DFT results

Calculations on an ordered monolayer of the thiol C11H24OS (R-SH → RS* + ½ H2, R = 11-hydroxyundecyl) on bare Cu(100) with optB88-vdW on rev-vdW-DF2 geometries (remark: not checked against measurements; without the metal adatoms that real thiolates bind; a small difference, which magnifies errors) yield a differential reaction energy per molecule from 3.94 to 4.51 molecules/nm² (negative = favorable) of -2.4 eV and a differential reaction energy per molecule from 4.51 to 5.26 molecules/nm² (negative = favorable) of -2.9 eV.
Calculations on an inhibitor layer of butanoic acid (bound by nPrCOOH + OH* → C4H7O2* + H2O) on amorphous HfO2 surface with an OH density of 6.7 nm⁻² (supercell area of 1.19 nm²) with optB88-vdW//r2SCAN+rVV10 (remark: r2SCAN+rVV10 missed its lab check on layers' densities and losses; one patch of a glass that a learned potential made) yield a reaction energy per additional molecule on increasing the coverage from 0 to 0.8 nm⁻² of -0.60 eV, a reaction energy per additional molecule on increasing the coverage from 0.8 to 1.7 nm⁻² of -0.80 eV, a reaction energy per additional molecule on increasing the coverage from 1.7 to 2.5 nm⁻² of -1.14 eV, a reaction energy per additional molecule on increasing the coverage from 2.5 to 3.3 nm⁻² of -1.23 eV, a reaction energy per additional molecule on increasing the coverage from 3.3 to 4.2 nm⁻² of -0.29 eV and a reaction energy per additional molecule on increasing the coverage from 4.2 to 5 nm⁻² of -0.34 eV.
With optB88-vdW//r2SCAN+rVV10, we obtain for an inhibitor layer of pinacolborane (bound by HBpin → BC6H12O2* + ½ H2) on bare Mo(110) surface (supercell area of 1.54 nm²) (remark: r2SCAN+rVV10 missed its lab check on layers' densities and losses; this form may be reached only by further steps) a reaction energy per additional molecule on increasing the coverage from 0 to 0.7 nm⁻² of -1.80 eV, a reaction energy per additional molecule on increasing the coverage from 0.7 to 1.3 nm⁻² of -1.89 eV, a reaction energy per additional molecule on increasing the coverage from 1.3 to 2 nm⁻² of -1.71 eV and a reaction energy per additional molecule on increasing the coverage from 2 to 2.6 nm⁻² of -1.91 eV.
Calculations on an ordered monolayer of the sulfonic acid C10H5F17O3S (R-SO3H → RSO3* + ½ H2, R = 1H,1H,2H,2H-perfluorodecyl) on pristine W(110) with optB88-vdW on rev-vdW-DF2 geometries (remark: not checked against measurements; a small difference, which magnifies errors) yield a differential reaction energy per molecule from 2.36 to 2.83 molecules/nm² (negative = favorable) of -3.9 eV and a differential reaction energy per molecule from 2.83 to 3.54 molecules/nm² (negative = favorable) of -3.7 eV.
Calculations on an inhibitor layer of pyridine (bound by pyridine → pyridine*) on amorphous Al2O3 surface with an OH density of 7.2 nm⁻² (supercell area of 1.11 nm²) with ωB97M-V//r2SCAN+rVV10 (remark: r2SCAN+rVV10 missed its lab check on layers' densities and losses; one more molecule would fit; one patch of a glass that a learned potential made; the slab has a lower form) yield a reaction energy per additional molecule on increasing the coverage from 0 to 0.9 nm⁻² of -1.48 eV and a reaction energy per additional molecule on increasing the coverage from 0.9 to 1.8 nm⁻² of -0.98 eV.
Calculations on an inhibitor layer of 1,3-diisopropylimidazol-2-ylidene (bound by IiPr → C9H15N2* + ½ H2) on bare Ru(0001) (1.57 nm² cell) with r2SCAN+rVV10 (remark: this method missed its lab check on layers' densities and losses; its electronic state is in doubt) yield a reaction energy per additional molecule on increasing the coverage from 1.9 to 2.5 nm⁻² of 0.89 eV.
Calculations on an inhibitor layer of butyl(dimethylamino)dimethylsilane (bound by SiMe2(nBu)(NMe2) + H* → SiC6H15* + C2H7N) on amorphous SiO2 surface with an OH density of 4.1 nm⁻² (supercell area of 1.45 nm²) with HSE06-D3(BJ)//r2SCAN+rVV10 (remark: r2SCAN+rVV10 missed its lab check on layers' densities and losses; one patch of a glass that a learned potential made; the slab has a lower form) yield a reaction energy per additional molecule on increasing the coverage from 0 to 0.7 nm⁻² of -1.39 eV, a reaction energy per additional molecule on increasing the coverage from 0.7 to 1.4 nm⁻² of -1.22 eV, a reaction energy per additional molecule on increasing the coverage from 1.4 to 2.1 nm⁻² of -1.27 eV and a reaction energy per additional molecule on increasing the coverage from 2.1 to 2.8 nm⁻² of -0.71 eV.